Calculated properties

the gas-phase ion-pair formation e⁻ + Ru(CO)2(PF3) → Ru(CO)2⁺ + PF3⁻ + e⁻; r2SCAN-D4//ωB97X-D3(BJ) (remark: not checked against measurements); thermochemical onset at 0 K: 9.50 eV
gas-phase dissociative ionization e⁻ + WO2(NMe2) → WO2 + NMe2⁺ + 2 e⁻; CCSD(T)//ωB97X-D3(BJ) (remark: not checked against measurements; a ground state's spin is unsure; the ion is taken intact, though it has a lower isomer); thermochemical onset at 0 K: 13.23 eV
dissociative electron capture by Al(NH2)3 in the gas phase giving Al(NH2)2 + NH2⁻; r2SCAN-D4//ωB97X-D3(BJ) (remark: not checked against measurements); thermochemical onset at 0 K: 3.79 eV
dissociative electron ionisation of isolated Ti(NH2) (products: Ti, NH2⁺, 2 e⁻); PBE0-D3(BJ)//ωB97X-D3(BJ) (remark: not checked against measurements; a ground state's spin is unsure); thermochemical onset at 0 K: 14.73 eV